Computed values

We ran ωB97M-V//ωB97X-D3(BJ) on dissociative electron attachment to gas-phase CHF2O yielding HCOF⁻ + F (parent molecule: difluoromethoxy radical) (remark: not checked against measurements) and found that its thermochemical threshold at 0 K is 1.77 eV.
When the gas-phase ion-pair formation e⁻ + pyrrolidine → C4H8N⁺ (SMILES [CH]1CCCN1) + H⁻ + e⁻ is calculated with B2GP-PLYP-D3(BJ)//ωB97X-D3(BJ) (remark: not checked against measurements), the thermochemical threshold at 0 K is 8.44 eV.
We ran ωB97M-V//ωB97X-D3(BJ) on the gas-phase ion-pair formation e⁻ + MeSH → CH2SH⁺ + H⁻ + e⁻ (parent molecule: methanethiol) (remark: not checked against measurements) and found that its thermochemical threshold at 0 K is 10.76 eV.
We ran ωB97M-V//ωB97X-D3(BJ) on dissociative electron attachment to gas-phase TaCl5(py) yielding TaCl5⁻ and pyridine (py: pyridine) (remark: not checked against measurements) and found that its thermochemical threshold at 0 K is -1.43 eV.
When the gas-phase dissociative ionization e⁻ + BO2 → BO + O⁺ + 2 e⁻ is calculated with ωB97M-V//ωB97X-D3(BJ) (remark: not checked against measurements; unsure, as CCSD(T) disagrees), the thermochemical threshold at 0 K is 19.46 eV.
We ran CCSD(T)//ωB97X-D3(BJ) on the gas-phase dissociative electron attachment e⁻ + AlMe2(NHMe) → AlMe(NHMe)⁻ + CH3 (remark: not checked against measurements) and found that its thermochemical threshold at 0 K is 2.53 eV.
We ran CCSD(T)//ωB97X-D3(BJ) on the dissociative attachment process e + TiF2(OH)2 → F⁻ + TiF(OH)2 in the gas phase (remark: not checked against measurements) and found that its thermochemical threshold at 0 K is 2.45 eV.
When the dissociative attachment process e + Zr(SiH3)Cl3 → Cl⁻ + Zr(SiH3)Cl2 in the gas phase is calculated with ωB97M-V//ωB97X-D3(BJ) (remark: not checked against measurements), the thermochemical threshold at 0 K is 1.52 eV.
We ran B2GP-PLYP-D3(BJ)//ωB97X-D3(BJ) on the gas-phase dissociative ionization e⁻ + WF5(NEtMe) → WF5 + NEtMe⁺ (rearranged) + 2 e⁻ (remark: not checked against measurements) and found that its thermochemical threshold at 0 K is 8.52 eV.
When the gas-phase dissociative electron attachment e⁻ + PCl2(SMe) → PCl2⁻ + SMe is calculated with PBE0-D3(BJ)//ωB97X-D3(BJ) (remark: not checked against measurements), the thermochemical threshold at 0 K is 1.14 eV.
We ran PBE0-D3(BJ)//ωB97X-D3(BJ) on the gas-phase dissociative electron attachment e⁻ + Zr(OiPr)2 → Zr(OiPr)⁻ + OiPr (remark: not checked against measurements; a ground state's spin is unsure) and found that its thermochemical threshold at 0 K is 4.45 eV.
When the gas-phase dissociative electron attachment e⁻ + BH(OMe)2 → BH(OMe)⁻ + OCH3 is calculated with CCSD(T)//ωB97X-D3(BJ) (remark: not checked against measurements), the thermochemical threshold at 0 K is 5.70 eV.
We ran ωB97M-V//ωB97X-D3(BJ) on the gas-phase ion-pair formation e⁻ + SiCl3(Me-amd) → SiCl3⁻ + Me-amd⁺ (rearranged) + e⁻ (Me-amd: N,N'-dimethylacetamidinato) (remark: not checked against measurements) and found that its thermochemical threshold at 0 K is 9.56 eV.
We ran PBE0-D3(BJ)//ωB97X-D3(BJ) on dissociative ionization of gaseous BCl2(OH2) to BCl2⁺ + H2O + 2e⁻ by electron impact (remark: not checked against measurements) and found that its thermochemical threshold at 0 K is 7.82 eV.
When the dissociative attachment process e + CrOBr2 → O⁻ + CrBr2 in the gas phase is calculated with B2GP-PLYP-D3(BJ)//ωB97X-D3(BJ) (remark: not checked against measurements; spin-contaminated), the thermochemical threshold at 0 K is 3.50 eV.
When the gas-phase electron-impact dissociative ionization e + FeH(CO)3 → Fe(CO)3⁺ + H + 2e is calculated with B2GP-PLYP-D3(BJ)//ωB97X-D3(BJ) (remark: not checked against measurements), the thermochemical threshold at 0 K is 10.06 eV.
We ran B2GP-PLYP-D3(BJ)//ωB97X-D3(BJ) on electron-attachment-induced NH2 loss from gas-phase W(NH2)2 giving W(NH2)⁻ (remark: not checked against measurements; a ground state's spin is unsure) and found that its thermochemical threshold at 0 K is 3.51 eV.
When the gas-phase ion-pair formation e⁻ + HfCp2Br2 → HfCp2Br⁺ + Br⁻ + e⁻ is calculated with PBE0-D3(BJ)//ωB97X-D3(BJ) (remark: not checked against measurements), the thermochemical threshold at 0 K is 6.58 eV.
We ran PBE0-D3(BJ)//ωB97X-D3(BJ) on the SnH2⁺ (weakly bound adduct) + I + 2e⁻ channel in electron-impact ionization of gas-phase SnH2I (remark: not checked against measurements) and found that its thermochemical threshold at 0 K is 9.61 eV.
When the gas-phase dissociative electron attachment e⁻ + Ge(allyl)Me3 → GeMe3 + allyl⁻ is calculated with B2GP-PLYP-D3(BJ)//ωB97X-D3(BJ) (remark: not checked against measurements), the thermochemical threshold at 0 K is 2.36 eV.
We ran CCSD(T)//ωB97X-D3(BJ) on the polar dissociation of an isolated WSF2 molecule to WSF⁺ and F⁻ by electron impact (remark: not checked against measurements) and found that its thermochemical threshold at 0 K is 11.18 eV.
We ran ωB97M-V//ωB97X-D3(BJ) on the gas-phase dissociative electron attachment e⁻ + VCl3(OEt) → VCl2(OEt) + Cl⁻ (remark: not checked against measurements) and found that its thermochemical threshold at 0 K is -0.61 eV.
We ran CCSD(T)//ωB97X-D3(BJ) on dissociative electron attachment to gas-phase HfCl2(OH) yielding HfCl(OH)⁻ + Cl (remark: not checked against measurements) and found that its thermochemical threshold at 0 K is 4.27 eV.
When the gas-phase electron-impact dissociative ionization e + SiOF2 → SiOF⁺ + F + 2e is calculated with B2GP-PLYP-D3(BJ)//ωB97X-D3(BJ) (remark: not checked against measurements), the thermochemical threshold at 0 K is 16.15 eV.
When the gas-phase ion-pair formation e⁻ + BH2(SiMe3) → BH2⁻ + SiMe3⁺ + e⁻ is calculated with r²SCAN-D4//ωB97X-D3(BJ) (remark: not checked against measurements; a ground state's spin is unsure), the thermochemical threshold at 0 K is 9.24 eV.
We ran ωB97M-V//ωB97X-D3(BJ) on the gas-phase dissociative electron attachment e⁻ + Mo(NtBu)2H → Mo(NtBu)2⁻ + H (remark: not checked against measurements) and found that its thermochemical threshold at 0 K is 1.74 eV.
We ran B2GP-PLYP-D3(BJ)//ωB97X-D3(BJ) on the gas-phase dissociative electron attachment e⁻ + AsOI → AsO⁻ + I (remark: not checked against measurements) and found that its thermochemical threshold at 0 K is 0.93 eV.
When the gas-phase dissociative ionization e⁻ + LaCl3(SMe2) → LaCl3⁺ + Me2S + 2 e⁻ is calculated with PBE0-D3(BJ)//ωB97X-D3(BJ) (remark: not checked against measurements), the thermochemical threshold at 0 K is 11.06 eV.
We ran PBE0-D3(BJ)//ωB97X-D3(BJ) on the gas-phase dissociative electron attachment e⁻ + MoCp2Br → MoCpBr + Cp⁻ (remark: not checked against measurements) and found that its thermochemical threshold at 0 K is 1.84 eV.
When the gas-phase dissociative electron attachment e⁻ + B(OEt) → B + OEt⁻ is calculated with PBE0-D3(BJ)//ωB97X-D3(BJ) (remark: not checked against measurements), the thermochemical threshold at 0 K is 4.63 eV.
When the gas-phase ion-pair formation e⁻ + nPr → CH3CH2CH⁺ (rearranged) + H⁻ + e⁻ (parent molecule: propyl radical) is calculated with ωB97M-V//ωB97X-D3(BJ) (remark: not checked against measurements), the thermochemical threshold at 0 K is 10.07 eV.
When the gas-phase dissociative electron attachment e⁻ + ReO2(NMe2) → ReO2 + NMe2⁻ is calculated with PBE0-D3(BJ)//ωB97X-D3(BJ) (remark: not checked against measurements), the thermochemical threshold at 0 K is 3.92 eV.